Crystal  System  Theory  Remark  Energy of passivation with O2 molecules as the source or sink of atoms (EF midway between the Si VBM and CBM, negative if exothermic) [eV]  Passivation reaction energy (negative if exothermic) from H2O, releasing H2 (Fermi level at mid-gap of Si) [eV]
ordinary bond between two Si atoms with extra O close to where SiO2 meets the (001) face of silicon (interface model 3)  in the silicon, 1.6 Å away from interface 1  hybrid DFT (HSE06)  one site in one model; not checked against measurements  -4.25  -1.63